Task: estimate the LAK on r2SCAN geometries result for a Zn atom (bonded to 5 O; to 4 O without the defect; 3.95 Å from the defect) at an O vacancy (charge 0; the missing O was bonded to 2 Ga and 2 Zn; nearest metals Ga at 1.6 Å, Ga at 1.8 Å, Zn at 2.5 Å, Zn at 2.6 Å and Zn at 2.8 Å) in amorphous Ga-Zn oxide (Ga:Zn = 2:1) (remark: such values missed their lab check; a learned potential made the glass; the sign means little, as η is near 1).
Answer: ⁶⁷Zn quadrupolar coupling constant C_Q 20.4 MHz

Q: What does r2SCAN+rVV10//rev-vdW-DF2 give for *RhCl(PF3)2 → *Rh(PF3)2 + *Cl on Rh(211) predosed with chlorine to 5.6 atoms nm⁻² (simulation cell of 1.78 nm² in the surface plane) (remark: the same calculation in rev-vdW-DF2 missed its lab check on clean surfaces' barriers; the saddle has no imaginary mode on a rigid slab; the slab's lower magnetic state isn't used; the clean surface's value is doubtful)?
A: The coverage-induced shift of the transition-state energy from its clean-surface value, both relative to the gas phase is 1.58 eV.

Q: What does r2SCAN on HSE06 geometries give for a carbon-for-nitrogen substitution complexed with a carbon-for-nitrogen substitution in h-boron nitride (at the measured lattice, charge -1, spin 1/2, about C2v symmetry, nucleus: B with 1 N at 1.47 Å and 2 C at 1.48 Å, 1.48 Å from the atom with the most spin) (remark: in a test radical the isotropic part was over 25% off the all-electron value)?
A: The isotropic component of the boron-11 hyperfine interaction is -23.2 MHz and the A_dip(¹¹B) (A∥ = A_iso + 2A_dip) is -3.49 MHz.

Q: What does PBEsol give for antipolar orthorhombic (Pbca) Hf0.5Zr0.5O2 with N on 3.12% of the anion sites and F on 3.12% of the anion sites (fully relaxed, single Hf16Zr16O60N2F2 SQS) (remark: not checked against measurements)?
A: The energy difference from the polar Pca2_1 phase, E − E(Pca2_1) is -12.7 meV per formula unit.

Task: estimate the r2SCAN+rVV10 on rescaled rev-vdW-DF2 geometries result for subsurface interstitial O under the Ni/Si-terminated NiSi(010) surface (axes b < a < c, the most weakly bound atom of an adsorbed layer of 10.4 O atoms/nm² (6 per cell), with the others left on the surface, most stable site 2.15 to 4.3 Å deep) (remark: the same calculation in rev-vdW-DF2 missed its lab check on pure metals).
Answer: energy relative to the adsorbed state O* 3.27 eV

Q: What does r²SCAN give for AlAs (F-43m) with C on 3.12% of the Al sites (6.8×10²⁰ cm⁻³) (periodic array of neutral dopants, at the undoped r2SCAN lattice, no spin-orbit coupling) (remark: not checked against measurements)?
A: The calculated mean energy of the majority-spin in-gap impurity band above the valence band maximum is 1.15 eV, the calculated minimum energy E_min of the impurity-derived majority-spin gap states (vs. VBM) is 0.78 eV, the calculated height of the majority-spin in-gap dopant band top above the VB edge is 1.24 eV, the occupied fraction of the impurity-derived majority-spin gap states is 84 %, the projection of the spin-up (majority) in-gap impurity band onto the C atom is 23 % and the weight of the majority-spin in-gap impurity band on the neighbors of C is 41 %.

Q: What does r²SCAN give for Hf at the Ru/TiN coincidence phase boundary, (0001) plane of Ru against the Ti-terminated (111) plane of TiN (Γ = 1/1.01 atoms/nm², 16:13 interface supercell, twisted by 13.9°, TiN lattice strained 0.3% and 0.3%) (remark: not checked against measurements; an idealized interface, with no sites tried inside the TiN; the conductor would break within itself first)?
A: The ΔE_seg^s, bulk Ru substitutional site → TiN fracture surface (negative if segregation is favored) is 1.79 eV.

Task: estimate the r2SCAN+rVV10 result for an unsupported 6-cation-layer Hf0.5Zr0.5O2 (101) slab cleaved from the tetragonal P42/nmc phase (indexed on a 3.6 × 3.6 × 5.2 Å cell, Hf and Zr in alternate planes, bare, doped with 2 N for O and 1 O vacancy per 45 Å² cell, dopants in the second cation layer) (remark: not checked against measurements; the doped film is only metastable).
Answer: mean change on doping in the bond vectors of cation layer 1, counted from the face near the dopants 0.49 Å, mean change on doping in the bond vectors of cation layer 2, counted from the face near the dopants 0.24 Å, mean change on doping in the bond vectors of cation layer 3, counted from the face near the dopants 0.06 Å, mean change on doping in the bond vectors of cation layer 4, counted from the face near the dopants 0.02 Å, mean change on doping in the bond vectors of cation layer 5, counted from the face near the dopants 0.01 Å and mean change on doping in the bond vectors of cation layer 6, counted from the face near the dopants 0.02 Å